Calculations on Cu2 K2 S4 Zr1 (C2/m) with HSE06 hybrid DFT yield a density of 3.738 g/cm³, a mean distance to the nearest neighbour of 2.541 Å, a lattice constant a of 13.97 Å, a lattice constant b of 3.818 Å, a lattice constant c of 7.485 Å and a β of the conventional cell of 109.1 °.
With r2SCAN meta-GGA, we obtain for Al7 Ba2 Ir2 Tl1 (P2/m) a density of 6.483 g/cm³, a mean distance to the nearest neighbour of 2.700 Å, a lattice constant a of 7.885 Å, a lattice constant b of 4.140 Å, a lattice constant c of 8.309 Å and a β of the conventional cell of 96.37 °.
With r2SCAN meta-GGA, we obtain for Al3 C1 Sc5 (P6_3/mcm) a density of 2.986 g/cm³, a mean distance to the nearest neighbour of 2.629 Å, a lattice constant a of 8.332 Å, a lattice constant c of 5.877 Å and a mean distance from the Sc site to its first shell of neighbours of 2.740 Å.
Calculations on Al2 Ga1 In1 N4 (C2/m) with r2SCAN meta-GGA yield a density of 6.318 g/cm³, a mean distance to the nearest neighbour of 2.055 Å, a lattice constant a of 10.02 Å, a lattice constant b of 2.999 Å, a lattice constant c of 5.233 Å and a β of the conventional cell of 99.92 °.
Calculations on S1 Se5 Zr3 (Cm) with r²SCAN+rVV10 yield a density of 5.118 g/cm³, a mean distance to the nearest neighbour of 2.645 Å, a lattice constant a of 13.93 Å, a lattice constant b of 3.771 Å, a lattice constant c of 8.977 Å and a β of the conventional cell of 105.4 °.
With rev-vdW-DF2, we obtain for MoTiS2Se2 (P-6m2) a density of 5.157 g/cm³, a mean distance to the nearest neighbour of 2.489 Å, a lattice constant a of 3.317 Å, a lattice constant c of 12.37 Å and a mean distance from the Ti site to its 6 nearest neighbours of 2.437 Å.
With r2SCAN meta-GGA, we obtain for Co3Ni2AgSb6 (R-3) a density of 8.793 g/cm³, a mean distance to the nearest neighbour of 2.545 Å, a lattice constant a of 6.881 Å, a lattice constant c of 15.65 Å and a mean distance from the Ni site to its 8 nearest neighbours of 2.644 Å.
With r2SCAN meta-GGA, we obtain for Cu2 Sb2 Th1 (P-3m1) a density of 8.487 g/cm³, a mean distance to the nearest neighbour of 2.697 Å, a lattice constant a of 4.420 Å, a lattice constant c of 6.970 Å and a mean distance from the Sb site to its 4 nearest neighbours of 2.623 Å.
With r²SCAN+D3(BJ), we obtain for Bi1 Cu1 Sn1 (R-3m) a density of 9.068 g/cm³, a mean distance to the nearest neighbour of 2.731 Å, a lattice constant a of 4.408 Å, a lattice constant c of 25.54 Å and a mean distance from the Cu site to its 7 nearest neighbours of 2.764 Å.
With HSE06 hybrid DFT, we obtain for Rb6GaBAs4 (C2) a density of 3.192 g/cm³, a mean distance to the nearest neighbour of 2.744 Å, a lattice constant a of 10.94 Å, a lattice constant b of 9.740 Å, a lattice constant c of 9.215 Å and a β of the conventional cell of 108.9 °.
Calculations on Ga5NSb4 (Imm2) with r2SCAN meta-GGA yield a density of 5.739 g/cm³, a mean distance to the nearest neighbour of 2.385 Å, a lattice constant a of 4.134 Å, a lattice constant b of 20.82 Å, a lattice constant c of 5.714 Å and a mean distance from the Sb site to its 4 nearest neighbours of 2.641 Å.
Calculations on In2 S1 Se1 Te1 (Pm) with r²SCAN+D3(BJ) yield a density of 5.413 g/cm³, a mean distance to the nearest neighbour of 2.605 Å, a lattice constant a of 7.060 Å, a lattice constant b of 4.118 Å, a lattice constant c of 10.22 Å and a β of the conventional cell of 104.8 °.
With DFT (PBEsol), we obtain for Mo5RhPt2 (P3m1) a density of 13.39 g/cm³, a mean distance to the nearest neighbour of 2.709 Å, a lattice constant a of 2.755 Å, a lattice constant c of 18.35 Å and a mean distance from the Mo site to its 12 nearest neighbours of 2.782 Å.
Calculations on SiGeO4 (P21/c) with r2SCAN meta-GGA yield a density of 5.335 g/cm³, a mean distance to the nearest neighbour of 1.783 Å, a lattice constant a of 5.105 Å, a lattice constant b of 4.308 Å, a lattice constant c of 5.105 Å and a β of the conventional cell of 114.0 °.
Calculations on Al1 Co2 Ga1 Ir4 (P4/mmm) with DFT (PBEsol) yield a density of 15.59 g/cm³, a mean distance to the nearest neighbour of 2.570 Å, a lattice constant a of 4.198 Å, a lattice constant c of 5.942 Å and a mean distance from the Co site to its 8 nearest neighbours of 2.572 Å.
Calculations on Fe3 Ni2 (P-3m1) with r2SCAN meta-GGA yield a density of 7.398 g/cm³, a mean distance to the nearest neighbour of 2.365 Å, a lattice constant a of 3.902 Å, a lattice constant c of 4.851 Å and a mean distance from the Fe site to its first shell of neighbours of 2.559 Å.
Calculations on Ni3Fe (I4/mmm) with r2SCAN meta-GGA yield a density of 8.883 g/cm³, a mean distance to the nearest neighbour of 2.483 Å, a lattice constant a of 3.515 Å, a lattice constant c of 7.019 Å and a mean distance from the Fe site to its 12 nearest neighbours of 2.484 Å.
Calculations on CuAu-ordered In0.5Ga0.5P (P-4m2) with r2SCAN meta-GGA yield a density of 4.475 g/cm³, a mean distance to the nearest neighbour of 2.425 Å, a lattice constant a of 4.001 Å, a lattice constant c of 5.713 Å and a mean distance from the P site to its 4 nearest neighbours of 2.460 Å.
With r²SCAN+D3(BJ), we obtain for CuSbF6 (P-31c) a density of 4.641 g/cm³, a mean distance to the nearest neighbour of 1.960 Å, a lattice constant a of 5.040 Å, a lattice constant c of 9.737 Å and a shortest distance from Cu to another atom of 2.108 Å.
Calculations on Ba1 Cu1 Se1 Te2 Y1 (Cmc2_1) with r2SCAN meta-GGA yield a density of 5.739 g/cm³, a mean distance to the nearest neighbour of 2.736 Å, a lattice constant a of 4.322 Å, a lattice constant b of 14.71 Å, a lattice constant c of 11.36 Å and a mean distance from the Y site to its 6 nearest neighbours of 3.011 Å.
Calculations on Bi1 S3 Sc4 (I4/mmm) with r2SCAN meta-GGA yield a density of 4.943 g/cm³, a mean distance to the nearest neighbour of 2.639 Å, a lattice constant a of 5.483 Å, a lattice constant c of 10.84 Å and a mean distance from the Bi site to its 6 nearest neighbours of 2.798 Å.
With DFT (PBEsol), we obtain for F6 Mn1 Zr1 (R-3) a density of 3.127 g/cm³, a mean distance to the nearest neighbour of 2.016 Å, a lattice constant a of 5.797 Å, a lattice constant c of 14.24 Å and a mean distance from the Mn site to its 6 nearest neighbours of 2.106 Å. In the lab, F6 Mn1 Zr1 (R-3) shows a density of 3.18 g/cm³ (hexagonal, LiSbF6 type, X-ray density) and a = 5.77, c = 14.14 Å (hexagonal, LiSbF6 type, X-ray powder diffraction).
Calculations on Nb1 O8 Ta1 Y2 (P2) with DFT (PBEsol) yield a density of 6.652 g/cm³, a mean distance to the nearest neighbour of 1.973 Å, a lattice constant a of 5.098 Å, a lattice constant b of 5.406 Å, a lattice constant c of 5.283 Å and a β of the conventional cell of 96.48 °.
Calculations on Ca5 Cd5 Li1 Sn1 (Imm2) with r2SCAN meta-GGA yield a density of 4.666 g/cm³, a mean distance to the nearest neighbour of 3.129 Å, a lattice constant a of 5.273 Å, a lattice constant b of 15.80 Å, a lattice constant c of 7.587 Å and a mean distance from the Cd site to its first shell of neighbours of 3.346 Å.
Calculations on Tl2PdF3Cl (Amm2) with DFT (PBEsol) yield a density of 6.715 g/cm³, a mean distance to the nearest neighbour of 2.263 Å, a lattice constant a of 3.744 Å, a lattice constant b of 9.570 Å, a lattice constant c of 8.388 Å and a mean distance from the Tl site to its 6 nearest neighbours of 2.851 Å.
Calculations on As1 Cs1 H4 (C2) with DFT (PBEsol) yield a density of 3.097 g/cm³, a mean distance to the nearest neighbour of 1.866 Å, a lattice constant a of 7.979 Å, a lattice constant b of 4.954 Å, a lattice constant c of 6.270 Å and a β of the conventional cell of 113.6 °.
Calculations on Co2 Ge2 La1 Zr1 (P-3m1) with r2SCAN meta-GGA yield a density of 7.430 g/cm³, a mean distance to the nearest neighbour of 2.592 Å, a lattice constant a of 4.213 Å, a lattice constant c of 7.173 Å and a mean distance from the Co site to its 7 nearest neighbours of 2.546 Å.
Calculations on HfMnCoRh (F-43m) (+1% uniaxial strain along [001]) with r2SCAN meta-GGA yield a density of 11.03 g/cm³, a mean distance to the nearest neighbour of 2.684 Å, a shortest distance from Hf to its first shell of neighbours of 2.684 Å, a longest distance from Hf to its first shell of neighbours of 2.684 Å and a mean transverse strain of -0.396 %.
With r2SCAN meta-GGA, we obtain for Mn3 Pd12 V1 (P4/mmm) a density of 10.48 g/cm³, a mean distance to the nearest neighbour of 2.734 Å, a lattice constant a of 3.894 Å, a lattice constant c of 15.60 Å and a mean distance from the V site to its 12 nearest neighbours of 2.723 Å.
Calculations on As1 Sb1 (C2/c) with r²SCAN+D3(BJ) yield a density of 6.142 g/cm³, a mean distance to the nearest neighbour of 2.608 Å, a lattice constant a of 9.001 Å, a lattice constant b of 8.012 Å, a lattice constant c of 7.050 Å and a β of the conventional cell of 123.2 °. Experiment gives As1 Sb1 (allemontite, R-3m) a density of 6 g/cm³.
Calculations on Pb2 Se1 Te6 Zn5 (R3m) with DFT (PBEsol) yield a density of 7.594 g/cm³, a mean distance to the nearest neighbour of 2.877 Å, a lattice constant a of 4.092 Å, a lattice constant c of 71.72 Å and a mean distance from the Zn site to its 6 nearest neighbours of 2.841 Å.
With DFT (PBEsol), we obtain for TiRu6Al (Pmm2) a density of 10.37 g/cm³, a mean distance to the nearest neighbour of 2.595 Å, a lattice constant a of 4.288 Å, a lattice constant b of 5.373 Å, a lattice constant c of 4.736 Å and a mean distance from the Ru site to its 12 nearest neighbours of 2.683 Å.